Simulation summary

EAM (force field) predicts that Co4PtNi4 (I4/mmm) has an elastic stiffness c44 of 104.3 GPa, a Poisson's ratio (Voigt–Reuss–Hill average) of 0.337, an isotropic aggregate V_P of 5.030 km/s, an aggregate shear-wave velocity V_S of 2.497 km/s and a θ_D from elastic constants of 372.3 K.
r2SCAN meta-GGA predicts that Ga2AlIn3P3Sb3 (P31m, No. 157) (in the unit cell of In3AlGa2As3Sb3) has an elastic stiffness c44 of 25.72 GPa, a Poisson's ratio (Voigt–Reuss–Hill average) of 0.224, an isotropic aggregate V_P of 4.386 km/s, an aggregate shear-wave velocity V_S of 2.617 km/s and a θ_D from elastic constants of 281.4 K.
DFT (PBEsol) gives SnPtCd (F-43m, No. 216) an elastic stiffness c44 of 27.53 GPa, a Poisson's ratio (Voigt–Reuss–Hill average) of 0.390, an isotropic aggregate V_P of 3.597 km/s, an aggregate shear-wave velocity V_S of 1.529 km/s and a θ_D from elastic constants of 185.6 K.
MACE-MPA-0 (machine-learned potential) predicts that In5RhHf (P4/mmm, No. 123) has an elastic stiffness c44 of 38.09 GPa, a Poisson's ratio (Voigt–Reuss–Hill average) of 0.320, an isotropic aggregate V_P of 3.665 km/s, an aggregate shear-wave velocity V_S of 1.888 km/s and a θ_D from elastic constants of 224.3 K.
SevenNet-l3i5 (machine-learned potential) predicts that GaPtMg2O6 (R3, No. 146) has an elastic stiffness c44 of 57.25 GPa, a Poisson's ratio (Voigt–Reuss–Hill average) of 0.332, an isotropic aggregate V_P of 6.058 km/s, an aggregate shear-wave velocity V_S of 3.040 km/s and a θ_D from elastic constants of 461.5 K.
MACE-MPA-0 (machine-learned potential) predicts that SnCd4Se5 (I-4, No. 82) has an elastic stiffness c44 of 4.24 GPa, a Poisson's ratio (Voigt–Reuss–Hill average) of 0.440, an isotropic aggregate V_P of 2.915 km/s, an aggregate shear-wave velocity V_S of 0.951 km/s and a θ_D from elastic constants of 101.5 K.
WC predicts that ScBaTe2F (P4/mmm, No. 123) has an elastic stiffness c44 of 27.43 GPa, a Poisson's ratio (Voigt–Reuss–Hill average) of 0.248, an isotropic aggregate V_P of 4.305 km/s, an aggregate shear-wave velocity V_S of 2.491 km/s and a θ_D from elastic constants of 272.4 K.
SevenNet-0 (machine-learned potential) gives Ta6ON5 (I4/mmm) an elastic stiffness c44 of 77.65 GPa, a Poisson's ratio (Voigt–Reuss–Hill average) of 0.340, an isotropic aggregate V_P of 5.578 km/s, an aggregate shear-wave velocity V_S of 2.745 km/s and a θ_D from elastic constants of 392.6 K.
rev-vdW-DF2 gives β-O an elastic stiffness c44 of 1.34 GPa, a largest atomic spin magnetic moment of 0.812 μB and a Poisson's ratio (Voigt–Reuss–Hill average) of 0.331.
SevenNet-0 (machine-learned potential) gives Ta5BSn3 (P6_3/mcm, No. 193) an elastic stiffness c44 of 24.29 GPa, a Poisson's ratio (Voigt–Reuss–Hill average) of 0.437, an isotropic aggregate V_P of 3.369 km/s, an aggregate shear-wave velocity V_S of 1.124 km/s and a θ_D from elastic constants of 145.4 K.
PET-OMat-S (machine-learned potential) predicts that TiW3Ta2C6 (P4mm, No. 99) has an elastic stiffness c44 of 133.9 GPa, a Poisson's ratio (Voigt–Reuss–Hill average) of 0.282, an isotropic aggregate V_P of 6.367 km/s, an aggregate shear-wave velocity V_S of 3.505 km/s and a θ_D from elastic constants of 527.7 K.
PET-MAD-S 1.6 (machine-learned potential) gives Al2Ir3Ta (P4/mmm, No. 123) an elastic stiffness c44 of 127.8 GPa, a Poisson's ratio (Voigt–Reuss–Hill average) of 0.264, an isotropic aggregate V_P of 4.966 km/s, an aggregate shear-wave velocity V_S of 2.813 km/s and a θ_D from elastic constants of 383.4 K.
SevenNet-l3i5 (machine-learned potential) predicts that CoPd2Mn (I4/mmm, No. 139) has an elastic stiffness c44 of 77.88 GPa, a Poisson's ratio (Voigt–Reuss–Hill average) of 0.272, an isotropic aggregate V_P of 4.552 km/s, an aggregate shear-wave velocity V_S of 2.546 km/s and a θ_D from elastic constants of 349.6 K.
MACE-MPA-0 (machine-learned potential) predicts that TaLu6O12 (R-3, No. 148) has an elastic stiffness c44 of 68.62 GPa, a Poisson's ratio (Voigt–Reuss–Hill average) of 0.306, an isotropic aggregate V_P of 5.068 km/s, an aggregate shear-wave velocity V_S of 2.680 km/s and a θ_D from elastic constants of 380.6 K.
PET-OMat-S (machine-learned potential) gives Bi3Mg4K (P4/mmm, No. 123) an elastic stiffness c44 of 2.74 GPa and a Poisson's ratio (Voigt–Reuss–Hill average) of 0.340.
WC predicts that AgPdSc2 (Fm-3m, No. 225) has an elastic stiffness c44 of 44.94 GPa, a Poisson's ratio (Voigt–Reuss–Hill average) of 0.360, an isotropic aggregate V_P of 4.812 km/s, an aggregate shear-wave velocity V_S of 2.253 km/s and a θ_D from elastic constants of 286.3 K.
SevenNet-0 (machine-learned potential) gives MgPd2Y3 (P4/mmm, No. 123) an elastic stiffness c44 of 22.34 GPa, a Poisson's ratio (Voigt–Reuss–Hill average) of 0.365, an isotropic aggregate V_P of 3.663 km/s, an aggregate shear-wave velocity V_S of 1.689 km/s and a θ_D from elastic constants of 197.2 K.
PET-OMat-S (machine-learned potential) gives NiIr2Si2 (P-3m1) (on the lattice of RuIr2Si2) an elastic stiffness c44 of 50.93 GPa, a Poisson's ratio (Voigt–Reuss–Hill average) of 0.348, an isotropic aggregate V_P of 4.654 km/s, an aggregate shear-wave velocity V_S of 2.248 km/s and a θ_D from elastic constants of 309.9 K.
SevenNet-l3i5 (machine-learned potential) gives ordered BiSb2O4Br0.5Cl0.5 (I4/mmm, No. 139) (in the unit cell of In2Sb4O8BrCl) an elastic stiffness c44 of 23.93 GPa, a Poisson's ratio (Voigt–Reuss–Hill average) of 0.320, an isotropic aggregate V_P of 4.175 km/s, an aggregate shear-wave velocity V_S of 2.146 km/s and a θ_D from elastic constants of 283.3 K.
DFT (PBEsol) predicts that Ru3Re (P6_3/mmc, No. 194) has an elastic stiffness c44 of 218.2 GPa, a Poisson's ratio (Voigt–Reuss–Hill average) of 0.245, an isotropic aggregate V_P of 6.652 km/s, an aggregate shear-wave velocity V_S of 3.866 km/s and a θ_D from elastic constants of 535.3 K.
MACE-MPA-0+D3(BJ) (machine-learned potential) gives HfCa2O4 (I4/mmm, No. 139) (pressure: 15 GPa) an elastic stiffness c44 of 56.56 GPa, a Poisson's ratio (Voigt–Reuss–Hill average) of 0.319, an isotropic aggregate V_P of 7.337 km/s, an aggregate shear-wave velocity V_S of 3.784 km/s and a θ_D from elastic constants of 537.3 K.
Experiment gives In (I4/mmm) a C44 of 6.55 GPa (single crystal, 293 K). DFT (PBEsol) predicts that body-centered tetragonal In has an elastic stiffness c44 of 8.77 GPa.
PET-OMAD-S (machine-learned potential) gives NbRu3 (P63/mmc) an elastic stiffness c44 of 92.81 GPa, a Poisson's ratio (Voigt–Reuss–Hill average) of 0.370, an isotropic aggregate V_P of 5.650 km/s, an aggregate shear-wave velocity V_S of 2.563 km/s and a θ_D from elastic constants of 354.9 K.
N12 gives LaSb (P4/mmm, No. 123) an elastic stiffness c44 of 10.86 GPa and a Poisson's ratio (Voigt–Reuss–Hill average) of 0.323.